Calculated properties

DFT (r2SCAN) run on CeSi2P6 (space group Cmc2_1), (1 1 0)-oriented surface, 2 P termination above CeSiP and, on the other side, P termination above 2 P finished: surface energy averaged over both terminations = 0.93 J/m^2, mean surface stress (fxx + fyy)/2 (tension positive) = 0.8 N/m
r²SCAN with HSE06 band edges run on rhombohedral B4C, missing B atom, site 18h at 0.17 0.83 0.14 finished: zero-phonon transition energy for hole capture by the q = -1 defect = 1.47 eV, relaxation energy E_rel (hole capture, initial charge -1) = 0.24 eV, average phonon energy ⟨ħω⟩ for hole trapping at a defect of charge -1 = 86 meV, lower bound on the Huang–Rhys factor S for hole capture in charge state -1 = 2.7, classical barrier ΔEb for non-radiative hole capture in the -1 charge state = 1.61 eV, luminescence peak if a centre of charge -1 captures a hole radiatively = 1.23 eV